First-principles data

Calculations on orthorhombic Ba2SrTi3O9 (Amm2) with MACE-MPA-0 (machine-learned potential) yield a volume of 13.1 Å³/atom.